Substitutional Cu on the Mg site (CuMg) in orthorhombic Li2MgBr4 (Cmmm, #65) was studied in r2SCAN with HSE06 band edges, where its charge-state transition level (+1/0) referenced to the VBM equals 0.98 eV, its charge-state transition level (+1/0) under the CBM equals 4.82 eV, its charge-state transition level (0/-1) referenced to the VBM equals 2.52 eV, its charge-state transition level (0/-1) under the CBM equals 3.28 eV, its charge-state transition level (-1/-3) referenced to the VBM equals 5.57 eV and its charge-state transition level (-1/-3) under the CBM equals 0.23 eV.
The (10-10) surface of hexagonal K6MgO4 (P63mc, #186) (K-terminated, with 2 K beneath, from the bulk band edges) was studied in HSE06 hybrid DFT (remark: The ionisation energy lies outside the usual range, so it may be wrong), where its electron affinity χ equals -0.94 eV.
Substitutional Mg on the Sn site (MgSn) in rutile tin dioxide (P42/mnm, #136) was studied in HSE06 hybrid DFT (remark: shallow levels aren't counted), where its minimum stable defect charge q equals -2 e.
Within r2SCAN+rVV10, rhombohedral Mo2Sb2O11 (R-3m, #166) is found to have a monolayer thickness between outermost atomic centers of 8.98 Å, a monolayer strain on release from the crystal of 0.4 %, an interlayer d-spacing of the bulk of 8.27 Å and a shortest interlayer contact of 3.17 Å.